P21/c-phase HfO₂ with 6.25% of cation sites Y, 3.12% of cation sites Ti and 1.56% of O sites vacant to compensate charge, stress-free, one quasi-random Hf29Y2TiO63 cell by r²SCAN (remark: not checked against measurements) -> ΔE vs. Pca2_1 -57.1 meV per formula unit
polar orthorhombic (Pca21) HfO2 with Ba on 3.12% of the cation sites and compensating vacancies on 1.56% of the O sites, stress-free, one quasi-random Hf31BaO63 cell, uniform polarization reversal with oxygen crossing the cation planes, through Pbcm by r²SCAN (remark: not checked against measurements) -> ferroelectric switching barrier 169.7 meV per formula unit, total energy change on polarization reversal with the dopant configuration frozen -0.1 meV per formula unit, spontaneous polarization Ps (half the switched charge along c) 66.3 μC/cm2
gaseous Al(iBu), name: isobutylaluminium by binary-encounter-Bethe (BEB) theory on Hartree-Fock orbitals with an ωB97M-V threshold (remark: not checked against measurements) -> rate coefficient for ionization by electron impact (Maxwell–Boltzmann distribution, k_BT_e = 2 eV) 1.2e-15 m³/s, rate coefficient for ionization by electron impact (Maxwell–Boltzmann distribution, k_BT_e = 3 eV) 6.2e-15 m³/s, rate coefficient for ionization by electron impact (Maxwell–Boltzmann distribution, k_BT_e = 5 eV) 2.9e-14 m³/s, rate coefficient for ionization by electron impact (Maxwell–Boltzmann distribution, k_BT_e = 10 eV) 1.2e-13 m³/s
adsorbate-free Si(001)-(2×1), reaction Ga (second layer) + Si (top layer) → Ga (top layer) + Si (second layer) (direct exchange between the top two layers; the two bonded atoms swap places directly, with no adatom or vacancy to help), 2.36 nm² cell by r²SCAN+rVV10 (remark: a bare dimer is flat rather than buckled in some state) -> ΔZPE of reaction 0.01 eV
gaseous B(OMe)3, name: trimethoxyborane by r²SCAN-D4//ωB97X-D3(BJ) (remark: not checked against measurements) -> vertical IE 9.78 eV, IE_ad 9.60 eV
CH₂CH(ads) on PtSi(011) (b < a < c setting) with outermost Si layer by RPBE//rev-vdW-DF2 (remark: the same calculation in rev-vdW-DF2 missed its lab check) -> formation energy ΔEf with respect to gaseous CH₄ and H₂ 2.08 eV
RuAl (space group Pm3̄m), step running along the [11̄0] direction on the (110) facet, unreconstructed, one layer high, from the vicinal (5 5 -1) surface with terraces 14.9 Å wide, second lowest-energy edge termination in PBEsol at midway chemical potentials, whose least coordinated atom is Ru with 7 neighbours, with 0.5 fewer Al atoms per period than the crystal and its terraces would have by PBEsol (remark: the same calculation in r2SCAN+rVV10 missed its lab check) -> step formation energy per period at chemical potentials midway between the elemental limits 1620 meV, ledge energy per unit length at the centre of the chemical potential window set by the pure elements 384.8 meV/Å, step energy per repeat unit under Ru-rich conditions (Δμ_Ru = 0 relative to elemental Ru) 1313 meV, step energy per repeat unit under Al-rich conditions (Δμ_Al = 0 relative to elemental Al) 1927 meV
AlF₂I adsorbed at the Al-terminated γ-TiAl(110) surface by optB88-vdW//rev-vdW-DF2 (remark: the same calculation in rev-vdW-DF2 missed its lab check on binding energies) -> free energy of adsorption with harmonic vibrational contributions at 200 °C and 10 Pa -0.94 eV, free energy of adsorption with harmonic vibrational contributions at 300 °C and 10 Pa -0.67 eV, free energy of adsorption with harmonic vibrational contributions at 400 °C and 10 Pa -0.40 eV
Cu (space group Fm-3m), Ru on Cu's site at the top of the slip by 1/2[1-10] on (110) by r²SCAN -> Bader charge of Ru at the site nearest the fault plane -0.20 e, nearest-neighbor distance of Ru on the site nearest the fault plane 2.391 Å, ruthenium Bader net charge away from the fault (bulk-like site) -0.24 e, dNN(Ru) far from the fault 2.555 Å, relaxation volume at a bulk-like site far from the fault plane 3.0 Å³
amorphous CaMgSi2O6, reaction Si-O + H2O → Si-OH + H-O of one molecule with one Si-O bond, at one 1.61 Å bond picked for a low transition state, with the attacked Si bonded to 4 O, and the leaving O to 1 Si and 3 Ca at angles of 94°, 105° and 136° to the bond by transition-state theory on r²SCAN+rVV10 (remark: not checked against measurements; a learned potential made the glass; other bonds change too; the highest of 2 saddles; includes the molecule's move from another atom, where it may react more easily; the attacked bond doesn't fully break; no tunnelling or back reaction) -> common logarithm of the preexponential factor A in s⁻¹ (T = 25 °C, zero-point contribution included) 12.5, common logarithm of the preexponential factor A in s⁻¹ (T = 400 °C, zero-point contribution included) 12.8, common logarithm of the preexponential factor A in s⁻¹ (T = 900 °C, zero-point contribution included) 12.9
single hydrogen atom at an oxygen vacancy site in amorphous In-Ga-Zn oxide, cation ratio In:Ga:Zn = 2:1:2, charge -1, with H bonded to In at 1.84 Å, Zn at 2.12 Å, In at 2.30 Å, and 2.45 Å from the nearest O by r²SCAN (remark: a learned potential made the glass; this method's wavenumbers just missed their lab check) -> largest harmonic wavenumber of the hydrogen vibrations 1361 cm-1, QB(H) -0.46 e
C (space group Fd-3m), O on C's site next to a vacancy of C, charge -2, spin 1, about Cs symmetry, nucleus: C with 4 C at 1.54 to 1.55 Å, 5.14 Å from the atom with the most spin, mean of 2 alike by DD-PBE0 on HSE06 geometries -> ¹³C Fermi contact term a 13.5 MHz, b(¹³C) (where A∥ = a + 2b) 1.75 MHz, site spin magnetisation (Voronoi-cell integration) 0.027 electrons
interstitial N₂ in a-InGaZnO₄, at a site beside a void where it rests at charge 0 as an N2 molecule, with N bonded to no metal, and N bonded to no metal, Fermi level at the conduction band minimum, against N2 gas by DD-PBE0 (remark: a learned potential made the glass; not checked against measurements; without dispersion; one site in one model) -> formation energy in charge state 0 0.67 eV
gaseous pyrazole by binary-encounter-Bethe (BEB) theory on Hartree-Fock orbitals with an ωB97M-V threshold (remark: not checked against measurements) -> total electron impact ionisation cross-section at 10 eV 0.0833 Å², total electron impact ionisation cross-section at 12 eV 0.633 Å², total electron impact ionisation cross-section at 15 eV 1.53 Å², total electron impact ionisation cross-section at 20 eV 3.31 Å², total electron impact ionisation cross-section at 30 eV 6.27 Å², total electron impact ionisation cross-section at 50 eV 9.01 Å²
HF-mediated Ge–Si bond scission in the SiGe model cluster Ge(GeH₃)(SiH₃)(OH)-SiH₃ in water, 3 further explicit waters, etchant at 1 mol/L, an alternative to the lowest path found, direct path with no adduct by LC-ωPBE-D3(BJ)/SMD//B3LYP-D4 (remark: this method missed its lab check; ωB97M-V's barriers for Ge and SiGe are far above those from measured etch rates) -> ΔG‡ at 25 °C (maximum rise in G from the reactants or any prior minimum) 173.9 kJ mol⁻¹
α-cristobalite SiO2(101) with 4.9 single silanols per nm², C atom (in C2H5Cl2HfO2; bonded to 2 H, O and C; one of 2 alike) of the adsorbed product of the step O-HfCl3* + glycol → O-HfCl2(OCH2CH2OH)* + HCl (earlier: HfCl4 binds at O-H and loses Cl as HCl), coverage 0.61 per nm² by r²SCAN ΔSCF on r²SCAN+rVV10 geometries (remark: not checked against measurements; the product may have lower forms) -> core-level C 1s binding-energy shift (relative to C bonded to 2 H, O and C in gaseous glycol) 0.26 eV, initial-state part of the C 1s shift (relative to C bonded to 2 H, O and C in gaseous glycol) 1.28 eV, final-state (screening) part of the C 1s shift (relative to C bonded to 2 H, O and C in gaseous glycol) -1.02 eV